compound, space group, method, remark, calculated smallest valence-to-conduction band separation at the same k-point [eV]
Pr3Al3V2O12, Ia-3d, HSE06 hybrid DFT, 4f levels left out, 3.17